First-principles data

Compound & Space group & System & Functional & Remark & Result \\
\hline
Mo(cht)(CO)$_{2}$* on a-Si$_{3}$N$_{4}$ (4.3 NH$_{2}$ and 4.3 NH per nm²), formed via Mo(cht)(CO)$_{3}$ → Mo(cht)(CO)$_{2}$* + CO & - & reaction Mo(cht)(CO)2* + H2 → MoH(CO)2(cht·H)*, 1.16 nm² periodic slab, gas held at 10 Pa & transition-state theory on optB88-vdW//r2SCAN+rVV10 & not checked against measurements; a lower path may exist; its edge-sharing tetrahedra may be unusually reactive; one patch of a glass that a learned potential made; the product can fall back, so it assumes a further step that takes 1 s; the slab has a lower form & log10 of the net turnover frequency in s⁻¹ at 150 °C, neglecting competing reactions -17.7; log10 of the net turnover frequency in s⁻¹ at 250 °C, neglecting competing reactions -16.4; log10 of the net turnover frequency in s⁻¹ at 350 °C, neglecting competing reactions -15.5; log10 of the net turnover frequency in s⁻¹ at 450 °C, neglecting competing reactions -14.9 \\
gas-phase reaction AlH2(NEtMe) → AlH + HNEtMe & - & - & PBE0-D3(BJ) & - & size of the imaginary frequency along the reaction coordinate at the transition state 1378 cm⁻¹; d$_{TS}$(Al-H), breaking bond 1.694 Å; d$_{TS}$(Al-N), breaking bond 1.914 Å; N-H distance of the forming bond at the TS 1.499 Å \\
amorphous InGaZnO_x (In/Ga/Zn molar ratio 3/1/2) & - & O atom (bonded to 3 In and 1 Zn; 3.33 Å from the defect) at interstitial H (charge -1; as a hydroxyl; nearest metals In at 2.6 Å, In at 2.6 Å, Ga at 2.7 Å, Zn at 2.8 Å and In at 3.1 Å) & LAK on r2SCAN geometries & such values missed their lab check; a learned potential made the glass; it may ionize in a larger cell; metals trap two of the electrons, and in HSE06 such forms are almost never as stable as charge +1 & ¹⁷O quadrupole coupling constant (C_Q) -1.39 MHz \\
CH$_{2}$N(ads) on Co(0001) & - & - & rev-vdW-DF2 & this method missed its lab check & formation energy w.r.t. CH$_{4}$(g) + NH$_{3}$(g) + H$_{2}$(g) 0.96 eV \\
gas-phase dissociation Mo(MeCp)(CO)2 → Mo(MeCp)(CO) + CO & - & - & B2GP-PLYP-D3(BJ)//ωB97X-D3(BJ) & not checked against measurements; a ground state's spin is unsure; spin-contaminated & bond dissociation energy at 0 K 2.21 eV \\
TiN(100) slab, initially bare, with O surface coverage of 5.6 atoms per square nanometre & - & removal of one surface atom as Ti(g), lateral cell area of 0.71 nm² & rev-vdW-DF2//r2SCAN+rVV10 & not checked against measurements; a rebuilt layer, which a real surface needn't reach; an upper bound & minimum removal energy over the sites sampled, any ligands coming from the surface 12.06 eV \\
monoclinic P21/c-phase HfO$_{2}$ containing Zr on 25% of the cation sites, with the dopants filling one cation plane and then the adjacent one, normal to the polar phase's c axis & - & Hf$_{24}$Zr$_{8}$O$_{64}$ supercell, cell shape and volume relaxed to zero stress & r2SCAN+rVV10 & - & average low-frequency dielectric constant at constant strain 17.9; smallest principal static relative permittivity, strain-clamped 14.6; intermediate principal value of the clamped static dielectric tensor 18.6; largest principal static ε$_{r}$ at constant strain 20.4 \\
CuAu-ordered GaAlAs2 & P-4m2 & Rh on Ga's site, an ordered alloy & r2SCAN with HSE06 band edges & less sure for a partly filled d or f shell; a charge may not be stable & (2+/+) defect level above the top of the valence band 0.18 eV; (2+/+) defect level below the bottom of the conduction band 1.67 eV; (-/2-) defect level above the top of the valence band 1.81 eV; (-/2-) defect level below the bottom of the conduction band 0.04 eV \\